{"compound": "amorphous multicomponent oxide with In, Ga and Zn cations in a mole ratio of 3:2:1", "system": "O atom (bonded to 2 In and 1 Ga; 3.56 Å from the defect) at an O vacancy holding two H (charge +2; as one H on metal and a hydroxyl; the missing O was bonded to 2 In and 1 Ga; nearest metals In at 2.0 Å, In at 2.1 Å, Ga at 2.8 Å, Ga at 3.0 Å and Ga at 3.4 Å)", "method": "HSE06 on r2SCAN geometries", "remark": "such values missed their lab check; a learned potential made the glass", "quadrupole coupling C_Q of ¹⁷O [MHz]": -4.09}
{"compound": "reaction Cu(hfac)(vtms)* → Cu(hfac)* + vtms* on Al-terminated θ-CuAl2(001) precovered with 13.7 H per nm²", "system": "1.83 nm² cell, hfac: hexafluoroacetylacetonate, vtms: vinyltrimethylsilane, SiC5H12", "method": "rev-vdW-DF2", "remark": "this method missed its lab check on clean surfaces' barriers; the barrier may be far too high, as the path may not begin at the reactant's lowest pose; the saddle has no imaginary mode on a rigid slab; the surface itself rearranges; the layer rearranges into a higher form than its reference, and a lower one may exist; may include a further rebuilding of the surface; it binds differently on the clean surface; the clean surface's value is doubtful; further bonds break past the saddle", "energy of the transition state less that on the clean surface, both relative to the gas [eV]": 0.99}
{"compound": "polar orthorhombic (Pca21) Hf0.5Zr0.5O2 with Y on 3.12% of the cation sites and H on 1.56% of the anion sites", "system": "stress-free, one quasi-random Zr16Hf15YO63H cell, lowest unconstrained path found for polarization reversal in 32 formula units", "method": "r2SCAN+rVV10", "volume per cation site (at the transition state) [Å³]": 33.66, "calculated band gap (at the transition state) [eV]": 4.75}
{"compound": "amorphous multicomponent oxide with In, Ga and Zn cations in a mole ratio of 1:1:4", "system": "O atom (bonded to 1 In, 1 Ga and 1 Zn; to 1 In, 1 Ga and 2 Zn without the defect; 3.95 Å from the defect) at an O vacancy holding one H (charge -1; as H on metal; the missing O was bonded to 2 Ga and 2 Zn; nearest metals Zn at 1.3 Å, Ga at 1.9 Å, Ga at 2.4 Å, Zn at 2.5 Å and Zn at 2.9 Å)", "method": "r²SCAN", "remark": "such values missed their lab check; a learned potential made the glass; metals trap two of the electrons, and in HSE06 such forms are almost never as stable as charge +1", "quadrupole coupling C_Q of ¹⁷O [MHz]": 5.77, "field-gradient asymmetry η": 0.71}